First-principles data

| compound | functional | remark | acceptor binding energy [eV] |
|---|---|---|---|
| Cu2O (dopant: Mg, doping density: 10^20.7/cm³, growth: 850 °C at anion share 0.1) | VASP (PBEsol) | - | 0.145 |
| crystal of ZnO with lithium doping of 10^19 per cm³, thermally annealed at 1100 °C following 1300 °C growth at anion share 1 under hydrogen at 10^0 bar | HSE (33% exact exchange) with charged-cell correction | hydrogen from H2 or its compound with the anion, whichever gives it the lower chemical potential | 0.499 |